formula  case  method  remark  C_Q(⁷¹Ga) [MHz]
amorphous phase of InGaZnO4 (270 K/ps quench)  Ga atom (bonded to 4 O; to 5 O without the defect; 2.42 Å from the defect) at an O vacancy (charge 0; the missing O was bonded to 2 In and 1 Ga; nearest metals In at 1.7 Å, In at 1.8 Å, Ga at 2.4 Å, Ga at 3.5 Å and In at 3.7 Å)  HSE06 on r2SCAN geometries  such values missed their lab check; a learned potential made the glass; includes a lasting rearrangement of the glass  47.7